the reaction HCl* → Cl* + H* on Al/Sc-terminated Al3Sc(111) precovered with 8.6 Cl per nm² (1.16 nm² cell) was studied in rev-vdW-DF2 (remark: not checked against measurements), where its Δ_rE for separately adsorbed species equals -1.38 eV.
The reaction MoO2Cl2 → MoO2Cl* + Cl* at a full inhibitor layer of aniline (bound by aniline + OH* → C6H6N* + H2O; 4.2 per nm²) on amorphous HfO2 with 6.7 OH/nm² (lateral cell area: 1.19 nm²) was studied in optB88-vdW//r²SCAN+rVV10 (remark: not checked against measurements; in the adsorbed product the ligand only bridges to the surface; one patch of a glass that a learned potential made), where its reaction energy to the adsorbed products, relative to the separated reactants equals 0.32 eV.
the reaction Ru(Me-amd)2(CO)2* → Ru(CH3NC(CH3)NCH2)(Me-amd)(CO)2* + H* on Ru(10-11) (Me-amd: N,N'-dimethylacetamidinate) was studied in RPBE//rev-vdW-DF2 (remark: this method puts whole depositions too far uphill), where its Δ_rE for separately adsorbed species equals -0.25 eV.
Within rev-vdW-DF2, the reaction Ti(CH3)2Cp2* → Ti(CH3)Cp2* + CH3* on Si-terminated C54-TiSi2(111) (remark: this method puts whole depositions too far uphill) is found to have a Δ_rE for separately adsorbed species of -0.83 eV.
Within rev-vdW-DF2, MoOCl2(ads) → MoCl2(ads) + O(ads) on hexagonal MoSi2(10-11) (Si termination) (remark: this method puts whole depositions too far uphill; a bond is so stretched that an adsorbate may be little more than its pieces) is found to have a Δ_rE for separately adsorbed species of 0.27 eV.
The reaction tBuCOOH → O2CtBu* + H* (by O-H scission, opening one of the surface's Si-O bonds; tBuCOOH = pivalic acid) on methylated a-SiO2 slab modeling SiOCH, bearing 2.8 Si-CH3 groups and 1.4 OH groups per nm² (lateral cell area: 1.45 nm²) was studied in HSE06-D3(BJ)//r²SCAN+rVV10 (remark: not checked against measurements; one patch of a glass that a learned potential made; the slab may have a lower form), where its reaction energy to the adsorbed products, relative to the separated reactants equals -0.78 eV.
the reaction AlH(CH3)Br* → AlH(CH3)* + Br* on Al-terminated Al3Ti(110) was studied in RPBE//rev-vdW-DF2 (remark: this method puts whole depositions too far uphill), where its Δ_rE for separately adsorbed species equals 0.08 eV.
The etch step *ReBr + *Br → ReBr2(g) (the Re is an adatom, and takes Br from the terrace) on Re(0001) with 1.0 Br per nm² on its terrace (1.05 nm² cell) was studied in rev-vdW-DF2//r²SCAN+rVV10 (remark: not checked against measurements; the open-shell product is less sure), where its energy change of reaction through to fully separated products equals 6.52 eV and its reaction energy of the product desorption step equals 6.32 eV.